| formula | space group | functional | result |
|---|---|---|---|
| La2CoGa2 | #12 | DFT-r2SCAN | PDOS(EF) of lanthanum 5d orbitals per eV per atom of La 0.66; PDOS(EF) of lanthanum 4f orbitals per eV per atom of La 0.088; PDOS(EF) of cobalt 3d orbitals per eV per atom of Co 0.53; PDOS(EF) of gallium 4s orbitals per eV per atom of Ga 0.026; PDOS(EF) of gallium 4p orbitals per eV per atom of Ga 0.35 |
| La4GeBiN | #63 | r2SCAN+rVV10 | PDOS(EF) of lanthanum 5d orbitals per eV per atom of La 0.70; PDOS(EF) of lanthanum 4f orbitals per eV per atom of La 0.075; PDOS(EF) of germanium 4s orbitals per eV per atom of Ge 0.006; PDOS(EF) of germanium 4p orbitals per eV per atom of Ge 0.18; PDOS(EF) of bismuth 6s orbitals per eV per atom of Bi 0.004; PDOS(EF) of bismuth 6p orbitals per eV per atom of Bi 0.061 |
| Sc5SbTe4 | #87 | r2SCAN+rVV10 | PDOS(EF) of scandium 3d orbitals per eV per atom of Sc 1.19; PDOS(EF) of antimony 5s orbitals per eV per atom of Sb 0.006; PDOS(EF) of antimony 5p orbitals per eV per atom of Sb 0.073; PDOS(EF) of tellurium 5s orbitals per eV per atom of Te 0.006; PDOS(EF) of tellurium 5p orbitals per eV per atom of Te 0.068 |
| Y4Co2Ga5 | #10 | DFT-r2SCAN | PDOS(EF) of yttrium 4d orbitals per eV per atom of Y 0.56; PDOS(EF) of cobalt 3d orbitals per eV per atom of Co 0.60; PDOS(EF) of gallium 4s orbitals per eV per atom of Ga 0.033; PDOS(EF) of gallium 4p orbitals per eV per atom of Ga 0.44 |
| Sc5ZrGa6 | #65 | DFT-r2SCAN | PDOS(EF) of scandium 3d orbitals per eV per atom of Sc 0.71; PDOS(EF) of zirconium 4d orbitals per eV per atom of Zr 0.95; PDOS(EF) of gallium 4s orbitals per eV per atom of Ga 0.059; PDOS(EF) of gallium 4p orbitals per eV per atom of Ga 0.15 |
| ScAgSn | P63mc | DFT-r2SCAN | PDOS(EF) of scandium 3d orbitals per eV per atom of Sc 0.35; PDOS(EF) of silver 4d orbitals per eV per atom of Ag 0.027; PDOS(EF) of tin 5s orbitals per eV per atom of Sn 0.003; PDOS(EF) of tin 5p orbitals per eV per atom of Sn 0.071 |
| Ca2Pt7InP3 | I-4m2 | DFT-r2SCAN | PDOS(EF) of calcium 3d orbitals per eV per atom of Ca 0.15; PDOS(EF) of platinum 5d orbitals per eV per atom of Pt 0.31; PDOS(EF) of indium 5s orbitals per eV per atom of In 0.047; PDOS(EF) of indium 5p orbitals per eV per atom of In 0.13; PDOS(EF) of phosphorus 3p orbitals per eV per atom of P 0.30 |
| V23C6 | #225 | DFT-r2SCAN | PDOS(EF) of vanadium 3d orbitals per eV per atom of V 0.90; PDOS(EF) of carbon 2p orbitals per eV per atom of C 0.069 |
| Ba3Mg3Sn8 | Immm | DFT-r2SCAN | PDOS(EF) of barium 5d orbitals per eV per atom of Ba 0.33; PDOS(EF) of tin 5s orbitals per eV per atom of Sn 0.070; PDOS(EF) of tin 5p orbitals per eV per atom of Sn 0.35 |
| CsSrMn2Br8 | #147 | r2SCAN+U+rVV10 | PDOS(EF) of strontium 4d orbitals per eV per atom of Sr 0.070; PDOS(EF) of manganese 3d orbitals per eV per atom of Mn 0.72; PDOS(EF) of bromine 4p orbitals per eV per atom of Br 0.98 |
| CaRh2GaSi | I4mm | DFT-r2SCAN | PDOS(EF) of calcium 3d orbitals per eV per atom of Ca 0.34; PDOS(EF) of rhodium 4d orbitals per eV per atom of Rh 0.31; PDOS(EF) of gallium 4s orbitals per eV per atom of Ga 0.066; PDOS(EF) of gallium 4p orbitals per eV per atom of Ga 0.31; PDOS(EF) of silicon 3p orbitals per eV per atom of Si 0.31 |
| Sr2Au4Sn3Bi | #115 | DFT-r2SCAN | PDOS(EF) of strontium 4d orbitals per eV per atom of Sr 0.34; PDOS(EF) of gold 5d orbitals per eV per atom of Au 0.10; PDOS(EF) of tin 5s orbitals per eV per atom of Sn 0.068; PDOS(EF) of tin 5p orbitals per eV per atom of Sn 0.51; PDOS(EF) of bismuth 6s orbitals per eV per atom of Bi 0.037; PDOS(EF) of bismuth 6p orbitals per eV per atom of Bi 0.49 |
| Ca3LaSe4 | #139 | r2SCAN+rVV10 | PDOS(EF) of calcium 3d orbitals per eV per atom of Ca 0.27; PDOS(EF) of lanthanum 5d orbitals per eV per atom of La 0.88; PDOS(EF) of lanthanum 4f orbitals per eV per atom of La 0.11; PDOS(EF) of selenium 4p orbitals per eV per atom of Se 0.028 |
| Ti8Pt7Al15 | Imm2 | DFT-r2SCAN | PDOS(EF) of titanium 3d orbitals per eV per atom of Ti 0.32; PDOS(EF) of platinum 5d orbitals per eV per atom of Pt 0.066; PDOS(EF) of aluminum 3p orbitals per eV per atom of Al 0.040 |
| Ni2Rh7 | #162 | DFT-r2SCAN | PDOS(EF) of nickel 3d orbitals per eV per atom of Ni 0.95; PDOS(EF) of rhodium 4d orbitals per eV per atom of Rh 1.20 |
| CaMg3In2 | C2/m | DFT-r2SCAN | PDOS(EF) of calcium 3d orbitals per eV per atom of Ca 0.43; PDOS(EF) of indium 5s orbitals per eV per atom of In 0.067; PDOS(EF) of indium 5p orbitals per eV per atom of In 0.37 |
| Ag2GaTeSe4 | #1 | r2SCAN+rVV10 | PDOS(EF) of silver 4d orbitals per eV per atom of Ag 0.19; PDOS(EF) of gallium 4s orbitals per eV per atom of Ga 0.019; PDOS(EF) of gallium 4p orbitals per eV per atom of Ga 0.049; PDOS(EF) of tellurium 5s orbitals per eV per atom of Te 0.019; PDOS(EF) of tellurium 5p orbitals per eV per atom of Te 0.86; PDOS(EF) of selenium 4p orbitals per eV per atom of Se 0.42 |
| CaAu11Si | #12 | DFT-r2SCAN | PDOS(EF) of calcium 3d orbitals per eV per atom of Ca 0.27; PDOS(EF) of gold 5d orbitals per eV per atom of Au 0.087; PDOS(EF) of silicon 3p orbitals per eV per atom of Si 0.50 |
| SmCd2 | #191 | DFT-r2SCAN | PDOS(EF) of samarium 5d orbitals per eV per atom of Sm 1.35; PDOS(EF) of cadmium 4d orbitals per eV per atom of Cd 0.014 |
| LaIr4Ga6 | #187 | DFT-r2SCAN | PDOS(EF) of lanthanum 5d orbitals per eV per atom of La 0.44; PDOS(EF) of lanthanum 4f orbitals per eV per atom of La 0.077; PDOS(EF) of iridium 5d orbitals per eV per atom of Ir 0.40; PDOS(EF) of gallium 4s orbitals per eV per atom of Ga 0.043; PDOS(EF) of gallium 4p orbitals per eV per atom of Ga 0.27 |
| SrSn2Te4 | #63 | r2SCAN+rVV10 | PDOS(EF) of strontium 4d orbitals per eV per atom of Sr 0.012; PDOS(EF) of tin 5s orbitals per eV per atom of Sn 0.022; PDOS(EF) of tin 5p orbitals per eV per atom of Sn 0.031; PDOS(EF) of tellurium 5s orbitals per eV per atom of Te 0.006; PDOS(EF) of tellurium 5p orbitals per eV per atom of Te 0.055 |
| Ti2AuB2 | #65 | DFT-r2SCAN | PDOS(EF) of titanium 3d orbitals per eV per atom of Ti 0.62; PDOS(EF) of gold 5d orbitals per eV per atom of Au 0.14; PDOS(EF) of boron 2p orbitals per eV per atom of B 0.078 |
| YAgAu4 | #191 | DFT-r2SCAN | PDOS(EF) of yttrium 4d orbitals per eV per atom of Y 0.73; PDOS(EF) of silver 4d orbitals per eV per atom of Ag 0.055; PDOS(EF) of gold 5d orbitals per eV per atom of Au 0.083 |
| Cr2CoB2 | Immm | DFT-r2SCAN | PDOS(EF) of chromium 3d orbitals per eV per atom of Cr 1.35; PDOS(EF) of cobalt 3d orbitals per eV per atom of Co 1.18; PDOS(EF) of boron 2p orbitals per eV per atom of B 0.091 |
| ordered W0.5Mo0.5Si2 | #12 | DFT-r2SCAN | PDOS(EF) of tungsten 5d orbitals per eV per atom of W 0.13; PDOS(EF) of molybdenum 4d orbitals per eV per atom of Mo 0.14; PDOS(EF) of silicon 3p orbitals per eV per atom of Si 0.030 |
| La5Co2Au | #140 | DFT-r2SCAN | PDOS(EF) of lanthanum 5d orbitals per eV per atom of La 0.70; PDOS(EF) of lanthanum 4f orbitals per eV per atom of La 0.081; PDOS(EF) of cobalt 3d orbitals per eV per atom of Co 0.42; PDOS(EF) of gold 5d orbitals per eV per atom of Au 0.033 |
| MgAl5 | Amm2 | DFT-r2SCAN | PDOS(EF) of aluminum 3p orbitals per eV per atom of Al 0.28 |
| Ti3Mn3GeSi2 | #189 | DFT-r2SCAN | PDOS(EF) of titanium 3d orbitals per eV per atom of Ti 0.58; PDOS(EF) of manganese 3d orbitals per eV per atom of Mn 0.37; PDOS(EF) of germanium 4s orbitals per eV per atom of Ge 0.017; PDOS(EF) of germanium 4p orbitals per eV per atom of Ge 0.32; PDOS(EF) of silicon 3p orbitals per eV per atom of Si 0.15 |
| Sr2CuPtO6 | #14 | r2SCAN+U | PDOS(EF) of strontium 4d orbitals per eV per atom of Sr 0.056; PDOS(EF) of copper 3d orbitals per eV per atom of Cu 0.25; PDOS(EF) of platinum 5d orbitals per eV per atom of Pt 1.00; PDOS(EF) of oxygen 2p orbitals per eV per atom of O 0.35 |
| SrSn2 | P-3m1 | DFT-r2SCAN | PDOS(EF) of strontium 4d orbitals per eV per atom of Sr 0.043; PDOS(EF) of tin 5s orbitals per eV per atom of Sn 0.026; PDOS(EF) of tin 5p orbitals per eV per atom of Sn 0.060 |
| LaYSn6 | #123 | DFT-r2SCAN | PDOS(EF) of lanthanum 5d orbitals per eV per atom of La 0.54; PDOS(EF) of lanthanum 4f orbitals per eV per atom of La 0.24; PDOS(EF) of yttrium 4d orbitals per eV per atom of Y 0.53; PDOS(EF) of tin 5s orbitals per eV per atom of Sn 0.10; PDOS(EF) of tin 5p orbitals per eV per atom of Sn 0.47 |
| LiYCuIn | #216 | DFT-r2SCAN | PDOS(EF) of yttrium 4d orbitals per eV per atom of Y 0.43; PDOS(EF) of copper 3d orbitals per eV per atom of Cu 0.038; PDOS(EF) of indium 5s orbitals per eV per atom of In 0.002; PDOS(EF) of indium 5p orbitals per eV per atom of In 0.094 |